Computed values

Q: What does PBEsol+D3 give for a neutral vacant sulfur site (site 3 of 3) in ordered ZnS0.5Se0.5 [P1, triclinic] (36-atom host supercell)?
A: The calculated widest DOS gap near the Fermi level EF is 1.502 eV and the calculated energy separation between the highest filled and lowest empty states is 1.502 eV.

Task: estimate the DFT-HSE06 result for BeAg2GeS4 [I-4].
Answer: calculated widest DOS gap near the Fermi level EF 2.689 eV and calculated energy separation between the highest filled and lowest empty states 2.689 eV

Q: What does DFT (LDA) give for a nanosheet of Nb3TeCl7 [P-3m1, trigonal] (2 ML)?
A: The electron affinity is 4.79 eV.

Task: estimate the DFT-r2SCAN result for the (0 0 1) face of monoclinic germanium dioxide (4.4-Å-thick slab).
Answer: electron affinity 5.08 eV

Task: estimate the DFT (LDA) result for the (10-10) face of Sc3CoIn3Ge2 [P-62m, hexagonal] (6.1-Å-thick slab) (remark: doubtful: it includes the strain energy of another functional's geometry).
Answer: surface energy 1.25 J m⁻²

Task: estimate the SevenNet-l3i5 (machine-learned potential) result for ordered Ta0.25Nb0.75NiSi [Pm, monoclinic].
Answer: enthalpy of formation -0.74 eV/atom

Task: estimate the DFT-HSE06 result for CdIn2SnO6 [R3].
Answer: calculated widest DOS gap near the Fermi level EF 2.568 eV and calculated energy separation between the highest filled and lowest empty states 2.568 eV

Q: What does rev-vdW-DF2 give for NbMo2S5Se [Cm]?
A: The calculated bandgap is 0.00 eV.

Task: estimate the DFT-r2SCAN result for SrBiAs [Cmcm, orthorhombic].
Answer: enthalpy of formation -0.81 eV/atom

Task: estimate the vdW-DF3-opt2 result for the (10-10) face of V3W3Ge2 [R32, rhombohedral] (9.8-Å-thick slab).
Answer: E_vac − EF 4.50 eV

Task: estimate the r2SCAN+SOC result for indium-site silver (next to 4 Au and 2 Ni) in NiAu5In4 [P-1, triclinic] (1-in-12 replacement) (remark: doubtful: it includes the strain energy of another functional's geometry).
Answer: ΔE_sub 0.96 eV

Task: estimate the WC result for aluminum-site mercury (site 1 of 5) in titanium trialuminide (TiAl3) [I4/mmm, tetragonal] (x_Hg = 8.33%).
Answer: density of states within about 0.4 eV of the Fermi energy 0.443 states/eV per atom

Task: estimate the r2SCAN+SOC result for the (1 1 0) face of Heusler ScPd2Al (11.1-Å-thick slab) (remark: doubtful: it includes the strain energy of another functional's geometry).
Answer: surface energy 1.38 J m⁻²

Task: estimate the PBEsol+D3(BJ) result for the (1 1 0) face of calcium squarate (CaC4O4) [I41/amd, tetragonal] (7.3-Å-thick slab).
Answer: valence band maximum below the vacuum level 6.72 eV

Task: estimate the r2SCAN+D3(BJ)-ATM result for Zr3NbAl12 [P4mm, tetragonal].
Answer: density of states within about 0.4 eV of the Fermi energy 0.285 states/eV per atom

Task: estimate the PBEsol+DMFT result for VSn3S8 [R-3m, rhombohedral].
Answer: largest screened d-shell local moment in the paramagnetic phase 0.980 μ_B and max. instantaneous d moment 1.879 μ_B

Q: What does CHGNet 0.3.0 (machine-learned potential) give for the (010) surface of Rb2NaMnO4 [P21/m] (5.9 Å film)?
A: The surface energy is 0.20 J m⁻².

Task: estimate the r2SCAN+D3(BJ) result for ordered Si0.5Ge0.5S2 [I41/a, tetragonal].
Answer: crystal density 2.959 g/cm^3, average distance from each atom to its closest neighbor 2.156 Å, unit cell dimension a 4.826 Å, cell parameter along the c axis 22.07 Å, average distance between Ge and its 4 nearest neighbours 2.238 Å and average distance between Si and its 4 nearest neighbours 2.139 Å

Task: estimate the r2SCAN+rVV10 result for indium-site zinc (next to 2 As and 2 P) in ordered In0.8Al0.2P0.2As0.8 [I-4m2, tetragonal] (1-in-12 replacement).
Answer: ΔE_sub 0.78 eV

Q: What does PET-OMAD-S (machine-learned potential) give for Zr3SnN [Cmcm, orthorhombic] (remark: without LO-TO splitting)?
A: The highest-frequency Γ mode without LO–TO splitting is 514 cm-1.

Task: estimate the HSE06+D3(BJ) result for a sheet of MnFeS2 [P-4m2] (4 layers).
Answer: magnetic moment per atom 1.75 μB/atom

Q: What does DFT-PBEsol give for the (0001) face of iron (Fe) [R-3m, rhombohedral] (7.7-Å-thick slab)?
A: The average distance from each atom to its closest neighbor is 2.362 Å, the slab thickness between the outermost nuclei is 5.736 Å and the separation of the closest pair of atoms is 2.362 Å.

Task: estimate the HSEsol result for the (1 0 0) face of yttrium fluoroselenide (YSeF) [P4/nmm, tetragonal] (11.5-Å-thick slab).
Answer: valence band maximum below the vacuum level 5.88 eV

Task: estimate the DFT-r2SCAN result for the (1 0 0) face of RbAgInCl6 [C2, monoclinic] (6.9-Å-thick slab).
Answer: E_vac − EF 6.93 eV

Q: What does DFT-PBEsol give for SnPbCd8Se2Te8 [Cmmm, orthorhombic]?
A: The enthalpy of formation is -0.31 eV/atom.

Task: estimate the DFT-r2SCAN result for the (100) surface of InAlSe2 [I4/mcm] (12.2 Å film).
Answer: average distance from each atom to its closest neighbor 2.524 Å, slab thickness between the outermost nuclei 10.73 Å and separation of the closest pair of atoms 2.392 Å

Task: estimate the DFT-HSE06 result for BaMg5Ga2 [Immm].
Answer: calculated bandgap 0.00 eV

Task: estimate the MACE-MPA-0 (machine-learned potential) result for ZrPdGe [Pnma, orthorhombic].
Answer: cell volume per atom 17.4 Å³/atom

Q: What does DFT-HSE06 give for the (11-20) face of potassium lanthanum sulfide (KLaS2) [R-3m, rhombohedral] (8.5-Å-thick slab)?
A: The calculated direct band gap is 3.494 eV.

Task: estimate the HSEsol result for the (110) surface of MoAl [Fd-3m] (4.4 Å film).
Answer: E_vac − EF 4.63 eV

Q: What does HISS+SOC give for the (1 0 0) face of BaCuSeF [P4/nmm, tetragonal] (6.2-Å-thick slab)?
A: The electron affinity is 1.80 eV.

Task: estimate the DFT-PBEsol result for the (11-20) face of MgCd2Sn2Se5 [R3m, rhombohedral] (4.1-Å-thick slab).
Answer: valence band maximum below the vacuum level 5.55 eV